{"formula": "Pd2Si", "sg": "No. 225", "case": "copper at the palladium position, on 1 of 16 sublattice sites", "xc": "AM05", "remark": "doubtful: the average over energy may be far from the value at the Fermi level itself, and can even change the other way", "mean density of states in a window of roughly ±0.4 eV centred on E_F [states/eV per atom]": 0.467}
{"formula": "BiSbS3", "sg": "No. 2", "case": "neutral lithium interstitial, 30 atoms per supercell, pure elements as reference", "xc": "DFT (LDA)", "remark": "doubtful: it includes the strain energy of another functional's geometry", "defect formation enthalpy ΔH_f [eV]": -1.33}
{"formula": "ordered Hf0.2Ti0.8N", "sg": "No. 87", "case": "zirconium at the hafnium position, doped with 25% zirconium", "xc": "DFT-PBEsol", "unit cell dimension a [Å]": 6.766, "c [Å]": 4.281, "mean dopant–neighbour distance over the 6 closest atoms [Å]": 2.182, "relative variation of the volume per atom [%]": 0.165}
{"formula": "ScInSi2O7", "sg": "No. 5", "xc": "DFT (LDA)", "K_0 [GPa]": 174}
{"formula": "KZnBi(100) surface", "sg": "No. 129", "case": "4.7 Å thick film", "xc": "DFT (LDA)", "remark": "doubtful: it includes the strain energy of another functional's geometry", "E_surf [J/m2]": 0.38}
{"formula": "TiSiC2(11-20) surface", "sg": "No. 156", "case": "6.4 Å thick film", "xc": "WC", "CBM depth below vacuum [eV]": 3.51}
{"formula": "YSc(11-20) surface", "sg": "No. 187", "case": "5.2 Å thick film", "xc": "DFT-PBEsol", "E_surf [J/m2]": 1.18}
{"formula": "ordered Hg0.4Zn0.6S0.8Se0.2(11-20) surface", "sg": "No. 160", "case": "7.9 Å thick film", "xc": "DFT-r2SCAN", "E_surf [J/m2]": 0.30}
{"formula": "WC-type NbN", "sg": "No. 187", "case": "tantalum at the niobium position, doped with 12.5% tantalum", "xc": "DFT-r2SCAN", "mean density of states in a window of roughly ±0.4 eV centred on E_F [states/eV per atom]": 0.092}
{"formula": "Ru2CoNi(110) surface", "sg": "No. 47", "case": "6.3 Å thick film", "xc": "SevenNet-l3i5 (machine-learned potential)", "E_surf [J/m2]": 2.33}
{"formula": "GaAlS3(100) surface", "sg": "No. 12", "case": "15.1 Å thick film", "xc": "HSE06@PBE", "E_vac − E_VBM [eV]": 6.92}
{"formula": "Be2B", "case": "slab model of the (111) surface, ≈11 Å thick, Be → Sc substitution at the outermost Be sites", "xc": "DFT-PBEsol", "mean density of states in a window of roughly ±0.2 eV centred on E_F [states/eV per atom]": 0.385}